Computed values

[PW91] milotaite (PdSbSe), S(Se), 1 in every 8 substituted (remark: doubtful: it includes the strain energy of another functional's geometry): substitution energy = 0.0 eV